Calculated properties

[r²SCAN] Y₃PSe₂ [Immm]: electronic DOS at the Fermi energy = 0.36 per eV per atom
[r²SCAN+rVV10] TaTe₃ [P2₁/m]: n(Ta 5d) per atom summed over filled states = 4.0, centroid of the occupied Ta 5d PDOS (EF = 0) = -3.09 eV, n(Te 5s) per atom summed over filled states = 1.8, centroid of the occupied Te 5s PDOS (EF = 0) = -11.64 eV, n(Te 5p) per atom summed over filled states = 4.2, centroid of the occupied Te 5p PDOS (EF = 0) = -3.34 eV
[r²SCAN+U] Rb2VOF4 [Pna21]: magnetic moment = 0.12 Bohr magnetons per atom
[r²SCAN] Ti3CuN [Cmcm]: absorption cross section per unit volume of a small sphere in water from 400 to 700 nm = 17 μm²/μm³, absorption cross section per unit volume of a small sphere in water from 700 to 1350 nm = 4.5 μm²/μm³
[r²SCAN] hexagonal Dy₂O₃ (remark: 4f levels left out): hydrostatic pressure coefficient of the energy gap = 12.2 meV/GPa, computed dE_g/d ln V = -1.86 eV, computed volume deformation potential of the minimum direct band gap = -7.49 eV, hydrostatic bulk modulus = 153 GPa; vs experiment: Dy2O3 (Ia-3): bulk modulus 150 GPa (293 K)
[r²SCAN+rVV10] UBr2Cl2 [C2/m]: largest magnetic moment from the spin density integrated over an atomic sphere = 1.92 Bohr magnetons
[r²SCAN] Ga₂NiFe [P4/mmm]: average on-site plus induced spin moment μs per Fe = 2.32 Bohr magnetons
[r²SCAN] NiScGe [Pnma]: intensity reflection coefficient at 450 nm = 43 %, intensity reflection coefficient at 550 nm = 44 %, intensity reflection coefficient at 633 nm = 48 %, intensity reflection coefficient at 650 nm = 49 %
[r²SCAN] PdNiCa₃ [P2₁/m] (remark: metallic, and in good metals electrons carry most of the heat): bulk/shear modulus ratio = 2.47, vl = 4.11 km/s, speed of sound (transverse waves) = 2.11 km/s, average sound velocity = 2.36 km/s, ΘD = 241 K, glass limit of κ_lat = 0.54 W/(m·K)
[r²SCAN] ReTm₂B₆ [Pbam]: CIELAB lightness = 70, CIE 1976 a* coordinate = -1, b* coordinate in CIELAB colour space = -1, C* value in CIELAB color space = 1
[r²SCAN] Co₂K₅O₄ [P1̄]: asymptotic Curie temperature = -356 K
[r²SCAN] Al₄PdY₅ [P4/mmm]: B0 = 71 GPa
[r²SCAN] RhInSn [F-43m], 119Sn Mössbauer spectrum: chemical isomer shift of tin relative to SnO₂ or CaSnO₃ = 1.71 mm/s, Sn Mössbauer ΔEQ = 0.00 mm/s
[r²SCAN+rVV10] C₄H₁₀I₃NZr [P1̄]: minimum H–C interatomic distance = 1.09 Å, minimum N–C interatomic distance = 1.46 Å, minimum N–Zr interatomic distance = 1.97 Å, minimum Zr–I interatomic distance = 2.80 Å
[r²SCAN] Sn₂PtMg₂ [P1̄]: avg. Im ε_inter for λ from 800 to 2500 nm = 27
[r²SCAN] TiFeCoSn [F-43m]: intensity reflection coefficient at 450 nm = 54 %, intensity reflection coefficient at 550 nm = 48 %, intensity reflection coefficient at 633 nm = 47 %, intensity reflection coefficient at 650 nm = 47 %
[r²SCAN] AlHfCu₂ [P6₃/mmc]: B0 = 146 GPa
[r²SCAN] Ag₃Sr₂ [Cmcm]: cell volume per atom = 28.9 Å^3/atom
[r²SCAN] Ga₂RuLi [Fm3̄m]: plasma energy = 6.73 eV, square root of the mean-square Fermi velocity = 7.77 ×10⁵ m/s, product of electrical resistivity ρ and carrier mean free path λ = 8.76 ×10⁻¹⁶ Ω m²
[HSE06] COS [R3m]: computed band-gap energy = 5.90 eV
[r²SCAN+U] NpCrMn₂O₈ [Cmm2]: minimum Mn–O interatomic distance = 1.85 Å, minimum Cr–O interatomic distance = 1.92 Å, minimum Np–O interatomic distance = 2.01 Å
[r²SCAN] Cu₂Sr [C2/m]: ε2 at 3 eV excluding the intraband (Drude) term = 7.0, ε2 at 5 eV excluding the intraband (Drude) term = 3.3
[r²SCAN] PdTiZr₂N [P4/mmm]: CIELAB lightness = 75, CIE 1976 a* coordinate = 2, b* coordinate in CIELAB colour space = -1, C* value in CIELAB color space = 2
[r²SCAN+rVV10] In2AlAsSe3 [Cm]: B0 = 38 GPa
[r²SCAN] CuDy₂Ge₆ [Amm2]: intensity reflection coefficient at 450 nm = 60 %, intensity reflection coefficient at 550 nm = 62 %, intensity reflection coefficient at 633 nm = 63 %, intensity reflection coefficient at 650 nm = 63 %
[r²SCAN] GaZn₈Ca₃ [R3m]: plasma energy = 4.41 eV, square root of the mean-square Fermi velocity = 6.26 ×10⁵ m/s, product of electrical resistivity ρ and carrier mean free path λ = 16.9 ×10⁻¹⁶ Ω m², ħω_p,min = 4.28 eV, maximum plasma frequency = 4.48 eV, resistivity–mean free path product along the best axis = 15.9 ×10⁻¹⁶ Ω m²
[r²SCAN+rVV10] RhTlK₂Cl₆ [R3̄]: electron eff. mass (ab plane) = 0.64 m0, electron effective mass along c = 1.2 m0
[r²SCAN] Sc6In5Al [Cmmm]: electronic DOS at the Fermi energy = 0.55 per eV per atom
[r²SCAN+U] Ba₄Ag₂Mn₂O₁₇As₄ [P1]: Bader partial charge averaged over Ag sites = 0.61 e, Bader partial charge averaged over Ba sites = 1.66 e, Bader partial charge averaged over Mn sites = 1.86 e, Bader partial charge averaged over As sites = 2.50 e, Bader partial charge averaged over O sites = -1.27 e
[r²SCAN+U] PuAgCs₂Br₆ [C2/m]: magnetization = 0.16 T
[r²SCAN] TaZrLaN₃ [P2₁/m]: B0 = 224 GPa
[r²SCAN+rVV10] C₁₁H₉ClCuN₉ [P2₁/m]: E_f = 0.12 eV/atom